Calculations on Mn_Cd at the (0001) I2 stacking fault in CdS (P6_3mc, #186) (q = 0) with r2SCAN meta-GGA yield a m_Mn at the fault-plane nearest site of 4.50 μB and a local magnetic moment on Mn in the bulk-like region away from the fault of 4.50 μB. Calculations on the (001) surface of Rh2Si (Pnma) (outer planes as cut: Rh/Si/Rh/Rh at depths of 0.0/0.7/0.9/2.0 Å, axes: 5.5 × 3.9 × 7.4 Å) with optB88-vdW//rev-vdW-DF2 (remark: not checked against measurements) yield a work function φ of 4.95 eV. With scalar-relativistic MP2, we obtain for the chlorine–lanthanum neutral-atom pair in isolation (pair energy minus the sum of the isolated-atom energies, lowest state found) (remark: not checked against measurements) an interaction energy at a separation of 0.9 Å of 249.4 eV, an interaction energy at a separation of 1 Å of 170.5 eV, an interaction energy at a separation of 1.1 Å of 116.9 eV, an interaction energy at a separation of 1.2 Å of 78.30 eV, an interaction energy at a separation of 1.3 Å of 51.95 eV and an interaction energy at a separation of 1.4 Å of 34.35 eV. With PBEsol on rescaled r²SCAN geometries, we obtain for a free-standing 2.29 nm thick (110) film of Rh (Fm-3m) (17 atomic layers) (remark: not checked against measurements) an excess energy with respect to bulk at 0 K of 0.211 eV per atom and an excess energy normalized by the nominal surface area at 0 K of 2.84 J/m^2. With transition-state theory on ωB97M-V//r²SCAN+rVV10, we obtain for the reaction SiHCl3 → SiHCl2* + Cl* (opening one of the surface's Si-O bonds) on dried amorphous SiO2, with strained, exposed Si and 1.4 free OH per nm² (1.45 nm² cell, gas at 10 Pa) (remark: r2SCAN+rVV10 missed its lab check on sticking probabilities; one patch of a glass that a learned potential made; the product can fall back, so it assumes a further step that takes 1 s; the slab has a lower form) a log10 of the net rate per site in s⁻¹ at 150 °C, for this reaction in the absence of competing ones of 1.5, a log10 of the net rate per site in s⁻¹ at 250 °C, for this reaction in the absence of competing ones of 0.1, a log10 of the net rate per site in s⁻¹ at 350 °C, for this reaction in the absence of competing ones of -1.9 and a log10 of the net rate per site in s⁻¹ at 450 °C, for this reaction in the absence of competing ones of -3.4. Calculations on atomic Ru adsorbed on Ru(10-15) with rev-vdW-DF2 (remark: this method missed its lab check) yield an E_f vs. bulk Ru of 0.42 eV. Calculations on an O atom (in OH; bonded to H, and to 3 Cu of the surface) of reacted H2O2 (split into 2 × OH (on Cu)) on clean Cu(111) surface (adsorbed at an areal density of 1.14/nm²) with r²SCAN ΔSCF on r²SCAN+rVV10 geometries (remark: other products may be lower) yield an E_B(O 1s) (E_F = 0, calibrated to one experimental line) of 531.15 eV. Calculations on the reaction CO2* → CO* + O* on Co(0001) with harmonic transition-state theory on optB88-vdW//rev-vdW-DF2 (remark: the same calculation in rev-vdW-DF2 missed its lab check on barriers) yield a log10 of the forward rate constant in s⁻¹ at 200 °C of 8.9, a log10 of the forward rate constant in s⁻¹ at 300 °C of 9.2, a log10 of the forward rate constant in s⁻¹ at 400 °C of 9.5, a log₁₀(k_−1/s⁻¹), reverse step, per site with θ = 1 for each reacting adsorbate, T = 300 °C of 0.6 and a log10 of the probability of reaction per surface impingement from the gas at 300 °C of -2.9. Calculations on the conversion of aqueous [Zn(H2O)6]²⁺ to [Zn(C7H5O2)(H2O)5]⁺ by uptake of C7H5O2⁻ and loss of H2O (ligand, in any protonation state: benzoate) with r²SCAN-D4/SMD//B3LYP-D4 with 12 explicit outer waters (remark: the same calculation in ωB97M-V/SMD missed its lab check; the method's mean absolute error on like measurements is 1.9 log units) yield a log10 of the association constant at 25 °C of 4.2. With LC-ωPBE-D3(BJ)/SMD//B3LYP-D4, we obtain for the aqueous cleavage of the Si-C bond of Si(OH)3-CH2CH2SiH3 (a cluster model of SiC or SiCO) by water (3 further explicit waters, in pure water, direct path with no adduct) (remark: this method missed its lab check) a relative Gibbs energy of the pre-reactive complex (25 °C, separated reactants as zero) of 18.9 kJ/mol, a Gibbs energy of the transition state relative to the separated reactants (Si-O forms, Si-C breaks and 4 H transfers, 25 °C) of 202.4 kJ/mol and a Gibbs free energy of the product complex relative to the separated reactants at 25 °C of -73.9 kJ/mol. Calculations on the reaction SiH3OC(CF3)(CHC(CF3)(O))* → SiH2OC(CF3)(CHC(CF3)(O))* + H* on Ir(211) with harmonic transition-state theory on rev-vdW-DF2 (remark: this method missed its lab check on barriers; it probably has a faster way to split; the saddle is mainly another motion than the bond's breaking) yield a log10 of the forward rate constant in s⁻¹ at 200 °C of 12.1, a log10 of the forward rate constant in s⁻¹ at 300 °C of 12.2, a log10 of the forward rate constant in s⁻¹ at 400 °C of 12.2 and a log10 of the probability of reaction per surface impingement from the gas at 300 °C of 0.0. With HSE06 hybrid DFT, we obtain for a carbon-on-oxygen substitution (C_O) in monoclinic HfO2 (P2_1/c, #14) (charge +1, spin 1/2, on the O site with 3 Hf at a mean 2.08 Å, about C1 symmetry, nucleus: Hf with 7 O at 2.05 to 2.24 Å, 3.03 Å from the atom with the most spin) a net spin within the atom's Voronoi cell of 0.008 electrons and an integrated d spin density inside the atomic PAW sphere of 0.007 electrons. Calculations on thermal ALD of RuSi on Ru/Si-terminated CsCl-type RuSi(110) from Ru(acac)2(CO)2, then SiH3Cl (doses: 10 Pa for 2 s then 100 Pa for 10 s, with 5 s purges, acac: acetylacetonate) with a mean-field microkinetic model on rev-vdW-DF2 (worse than guessing on published processes) (remark: this model missed its lab check; the model has no sink for the precursor's carbon, so any that stays limits growth; saturation is unsure, as dense layers rebuild the surface; no growth of RuSi, with solid SiC favoured; that may be false, as this functional puts deposition too far uphill) yield a net number of Ru atoms deposited per unit area per cycle at 300 °C of 0.00 atoms/nm² and a net number of Si atoms deposited per unit area per cycle at 300 °C of 0.00 atoms/nm². Calculations on an O atom (bonded to 3 In at 2.07 to 2.25 Å) in amorphous In-Ga oxide (In:Ga = 3:1) (defect-free, quenched sample 4) with r²SCAN with semicore states (remark: such values missed their lab check; a learned potential made the glass) yield a ¹⁷O quadrupole coupling C_Q (eQV_zz/h) of -3.22 MHz. Calculations on the etch step (*Si)2(*SiCl)SiCl + Cl(g) → (*Si)(*SiCl)SiCl2 + *Si• (Cl• breaking the Si-Si back bond) on Si(100)-(2×1), with one Cl on each dimer atom (1.18 nm² cell) with r²SCAN+rVV10 (remark: its electronic state is in doubt; other bonds change too; without the halogen atom's spin-orbit coupling) yield a zero-point vibrational energy correction to the reaction energy, separated reactants to product of 0.02 eV. With PBEsol on r²SCAN+rVV10 geometries, we obtain for hafnium substituting for aluminum at the 180-degree domain wall on (10-10) in wurtzite AlN (zigzag inversion domain wall IDB*, defect charge +1, one defect in every 185 Å² of wall plane, wall held planar throughout its motion) (remark: not checked against measurements) an E_b of the pristine domain wall (same wall area) of 5.594 eV.